DFT results

compound; system; theory; remark; mean initial-state Ga 1s binding-energy shift (of the 21 bonded to 4 O, relative to the mean of all) [eV]; mean initial-state Ga 1s binding-energy shift (of the 3 bonded to 5 O, relative to the mean of all) [eV]
a-InGaZnO4 (cooling rate 3 K/ps); 24 Ga atoms, defect-free, quenched sample 2; r2SCAN; "not checked against measurements; a learned potential made the glass"; 0.02; -0.14